gas-phase reaction PF3 → PF2 + F; PBE0-D3(BJ); length of the P-F bond to the dissociating ligand before dissociation 1.573 angstrom; total bond order to the leaving ligand (Wiberg-Mayer analysis) 0.74; compliance-based force constant of the bond that breaks 513 N/m; Q_Bader(L), L = leaving ligand, reactant geometry -0.81 e; electronic dissociation energy to unrelaxed fragments 534 kJ/mol